DFT results

bare amorphous InGaZnO4, F atom (bonded to Mo, and to Ga of the surface) of intact adsorbed MoF6, coverage 0.86 per nm²; PBEsol ΔSCF on r²SCAN+rVV10 geometries (remark: not checked against measurements; one small patch, and a learned potential made the glass; partly dissociated, with a bond stretched by over 18%; a bond of the surface opens); F 1s binding energy shift relative to F bonded to Mo in gas-phase MoF6 -1.87 eV
clean Ru(0001) surface, reaction Hf(OtBu)4 → C16H35HfO4* + H* (by C-H scission; Hf(OtBu)4 = tetrakis(tert-butoxo)hafnium) at a full inhibitor layer of butylphosphonic acid (bound by BuPO3H2 → PC4H10O3* + ½ H2; 5.7 per nm²), A = 1.57 nm² per cell; r²SCAN+rVV10 (remark: not checked against measurements; a surface atom is drawn up, over an unknown barrier; from a constrained structure, not a true saddle; its electronic state is in doubt; the reference layer relaxed to a lower form); ETS relative to the separated reactants 8.14 eV; activation barrier from the adsorbed state 8.92 eV; shift of the transition-state energy by the inhibitor, inhibited less uninhibited surface, each at its best site 10.46 eV
polar Pca2₁ phase of HfO2 with 6.25 cat.% Ce, (111) thin film under 0% biaxial strain, one quasirandom Hf30Ce2O64 supercell; r²SCAN+rVV10 (remark: not checked against measurements); a-axis length 5.248 Å; b-axis length 5.051 Å; unit-cell parameter c 5.077 Å
O-substituted wurtzite Al0.67Sc0.33N (anion-site fraction 6.25%) with compensating cation vacancies (cation-site fraction 2.08%), zero pressure, one Al31Sc16N45O3 SQS; DFT (LDA) (remark: the same calculation in r2SCAN+rVV10 missed its lab check); electromechanical coupling coefficient k_t² 24.7 %
shorted BaTiO3-based FeCAP (P4mm phase, (001) orientation) with Rh(001) electrodes, 17 cation planes thick, ending in TiO2, fcc Rh strained to fit the film, abrupt single-domain model; spin-polarized r²SCAN+rVV10 on geometries relaxed without spin (remark: the same calculation in HSE06 missed its lab check; carriers spilled into the film in r2SCAN+rVV10, so barriers and fields reflect a pinned band edge, not the interface); electron injection barrier at the electrode from which the polarization points away 0.34 eV; EC − EF at the interface that the polarisation points towards -0.30 eV; p-type Schottky barrier with polarisation pointing away from the interface 1.87 eV; hole barrier height for polarization directed toward the interface 2.51 eV
Sc/Nb co-substituted Pca2₁ HfO2 (Sc on 3.12% of cation sites, Nb on 3.12% of cation sites), zero pressure, one Hf30ScNbO64 SQS; r²SCAN+rVV10; average low-frequency dielectric constant at constant strain 21.5; long-axis (a) static dielectric constant, strain-clamped 19.2; strain-clamped static dielectric constant εbb 23.4; static dielectric constant along the polar c axis at fixed strain 21.9
a-Al2O3 between two Mo(110) contacts (6.2 extra O/nm²), O atom (bonded to 3 Al at 1.72 to 1.82 Å; 2.4 Å from the defect's centre; 3.5 Å into the amorphous Al2O3 from the electrode's outer plane) at an O vacancy (3.9 Å into the amorphous Al2O3 from the electrode's outer plane) in a stack; LAK ΔSCF on r²SCAN geometries (remark: atoms' shifts narrowly missed their lab check; one small model of the interface; the stack has a lower, rebuilt form; includes a wider rearrangement of the stack; the shift's zero is unsure by a few tenths of an eV); O 1s XPS chemical shift from the mean binding energy 3–5.5 Å from the metal electrode in defect-free amorphous Al2O3 0.77 eV
Sc-doped rutile TiO2 with 2 Sc replacing Ti and 1 O vacancy per 8 formula units, lowest-energy ordering sampled, (001) thin film, biaxial misfit strain of +2%, Imm2 structure; r²SCAN+rVV10 (remark: not checked against measurements); O-projected weight of the valence band edge 0.98; Ti weight at the conduction band minimum (CBM) 0.89; O weight at the conduction band minimum (CBM) 0.09